| Compound | Space group | System | Method | Result |
|---|---|---|---|---|
| orthorhombic HfO2 (hafnium oxide) | Pbca | (101)-oriented surface | r2SCAN | surface energy 1.58 J/m2 |
| rhombohedral MgZrS3 (magnesium zirconium sulfide) | R-3 | - | r2SCAN+rVV10 | bulk modulus 80 GPa |
| Ti2Ru4SnSi | I41/amd | - | r2SCAN+rVV10 | shear modulus 137 GPa; Young's modulus 346 GPa |
| Ca2Cd2P2Se | R-3m | - | r2SCAN | magnetic moment 0.00 μB/atom |